Simulation summary

Ti4MoN5 (C2/m), neutral N vacancy (next to 2 Mo and 4 Ti), 30-atom cell, from the pure elements by r²SCAN -> formation energy 1.97 eV
CoAl3 (Pm-3m, no. 221) by MS2 (remark: doubtful: it includes the strain energy of another functional's geometry) -> formation enthalpy -0.20 eV per atom [experiment: CoAl3 (phase not stated): formation enthalpy = -36.4 kcal/mol (298 K)]